Calculated properties

HBr adsorbed on hydroxylated α-Al2O3(0001), with 5.1 terminal OH and 5.1 bridging OH per nm² (intact molecule, surface coverage 0.73 nm^-2) was studied in r²SCAN+rVV10 (remark: at best metastable, as a reacted form is lower in r2SCAN+rVV10), where its deformation energy of the surface equals 0.03 eV, its deformation energy of the adsorbate equals 0.00 eV, its interaction energy of the deformed adsorbate and surface equals -0.32 eV, its nonlocal dispersion term of the adsorption energy equals -0.13 eV, its zero-point energy change on adsorption equals 0.05 eV and its highest harmonic wavenumber of the adsorbate equals 2581 cm-1.

Within r²SCAN+rVV10, Sn(NMe2)4 adsorbed on fluorinated bixbyite In2O3(111), with 3.4 bridging F per nm² (intact molecule, surface coverage 0.56 nm^-2) (remark: a bond of the surface opens) is found to have a deformation energy of the surface of 1.18 eV, a deformation energy of the adsorbate of 1.09 eV, an interaction energy of the deformed adsorbate and surface of -5.21 eV and a nonlocal dispersion term of the adsorption energy of -0.98 eV.

GaMe3 adsorbed on GaAs(100)-(2×2), ending in As dimers with one H each (intact molecule, surface coverage 0.78 nm^-2) was studied in r²SCAN+rVV10, where its deformation energy of the surface equals 0.04 eV, its deformation energy of the adsorbate equals 0.14 eV, its interaction energy of the deformed adsorbate and surface equals -0.97 eV and its nonlocal dispersion term of the adsorption energy equals -0.35 eV.

Within r²SCAN+rVV10, the CF2 adsorbate on a (111) diamond face whose top carbon atoms each carry one hydrogen atom (intact molecule, surface coverage 1.14 nm^-2) is found to have a deformation energy of the surface of 0.00 eV, a deformation energy of the adsorbate of 0.00 eV, an interaction energy of the deformed adsorbate and surface of -0.17 eV, a nonlocal dispersion term of the adsorption energy of -0.12 eV, a zero-point energy change on adsorption of 0.01 eV and a highest harmonic wavenumber of the adsorbate of 1186 cm-1.

Within r²SCAN+rVV10, CO adsorbed on GaN(10-10) whose surface Ga and N atoms each bind a single F and a single H, respectively (intact molecule, surface coverage 1.01 nm^-2) is found to have a deformation energy of the surface of 0.01 eV, a deformation energy of the adsorbate of 0.00 eV, an interaction energy of the deformed adsorbate and surface of -0.30 eV, a nonlocal dispersion term of the adsorption energy of -0.10 eV, a zero-point energy change on adsorption of 0.03 eV and a highest harmonic wavenumber of the adsorbate of 2219 cm-1.

Within r²SCAN+rVV10, SiH2(NHtBu)2 adsorbed on bare wurtzite ZnO(10-10) (intact molecule, surface coverage 0.54 nm^-2) (remark: at best metastable, as a reacted form is lower in r2SCAN+rVV10) is found to have a deformation energy of the surface of 1.31 eV, a deformation energy of the adsorbate of 4.19 eV, an interaction energy of the deformed adsorbate and surface of -8.54 eV and a nonlocal dispersion term of the adsorption energy of -0.74 eV.

Within r²SCAN+rVV10, EtSH adsorbed on bare β-Si3N4(10-10) (intact molecule, surface coverage 0.76 nm^-2) is found to have a deformation energy of the surface of 0.46 eV, a deformation energy of the adsorbate of 0.07 eV, an interaction energy of the deformed adsorbate and surface of -2.36 eV and a nonlocal dispersion term of the adsorption energy of -0.27 eV.

Within r²SCAN+rVV10, HBr adsorption on the pristine WC(0001) slab with W termination (intact molecule, surface coverage 1.14 nm^-2) (remark: at best metastable, as a reacted form is lower in r2SCAN+rVV10) is found to have a deformation energy of the surface of 0.03 eV, a deformation energy of the adsorbate of 0.01 eV, an interaction energy of the deformed adsorbate and surface of -0.54 eV, a nonlocal dispersion term of the adsorption energy of -0.22 eV, a zero-point energy change on adsorption of 0.03 eV and a highest harmonic wavenumber of the adsorbate of 2368 cm-1.

HNMe2 adsorbed on a free monolayer of MoSe2 (intact molecule, surface coverage 0.66 nm^-2) was studied in r²SCAN+rVV10, where its deformation energy of the surface equals 0.00 eV, its deformation energy of the adsorbate equals 0.00 eV, its interaction energy of the deformed adsorbate and surface equals -0.38 eV and its nonlocal dispersion term of the adsorption energy equals -0.23 eV.

Within r²SCAN+rVV10, SiMe3Cl adsorbed on α-cristobalite SiO2(101) with 4.9 NH2 per nm² (coverage 0.61 per nm², intact) (remark: the surface is metastable, as it has a lower form) is found to have a deformation energy of the surface of 0.05 eV, a deformation energy of the adsorbate of 0.03 eV, an interaction energy of the deformed adsorbate and surface of -0.56 eV and a nonlocal dispersion term of the adsorption energy of -0.30 eV.

Within r²SCAN+rVV10, Ta(NMe2)5 adsorbed on chlorinated monoclinic HfO2(-111), with 2.3 terminal Cl and 6.9 bridging Cl per nm² (coverage 0.76 per nm², intact) is found to have a deformation energy of the surface of 0.01 eV, a deformation energy of the adsorbate of 0.02 eV, an interaction energy of the deformed adsorbate and surface of -0.76 eV and a nonlocal dispersion term of the adsorption energy of -0.63 eV.

SiH3(NMe2) adsorbed on bare NiO(100) (coverage 0.73 per nm², intact) was studied in r²SCAN+rVV10 (remark: no Hubbard U), where its deformation energy of the surface equals 0.49 eV, its deformation energy of the adsorbate equals 2.13 eV, its interaction energy of the deformed adsorbate and surface equals -4.58 eV and its nonlocal dispersion term of the adsorption energy equals -0.51 eV.